Simulation summary

When an O atom (bonded to 2 In and 2 Zn at 2.04 to 2.21 Å) in low-density amorphous InGaZnO$_{4}$ (5.53 g/cm³) (defect-free quenched configuration #2) is calculated with r2SCAN with semicore states (remark: such values missed their lab check; a learned potential made the glass), the quadrupole coupling C_Q of ¹⁷O is 0.91 MHz.